Computed values

reaction VOCl₃ + (CH₃)₂NNH₂ → VO(CH₃N(CH₃)NH)Cl₂ + HCl in the gas phase | ωB97X-D3(BJ) | V-N distance (new bond in the first product) 1.91 Å | V-N Mayer bond order (new bond in the first product) 1.49 | Hirshfeld charge on the V in the first product 0.41 e | H-Cl distance (new bond in the second product) 1.28 Å | H-Cl Mayer bond order (new bond in the second product) 0.99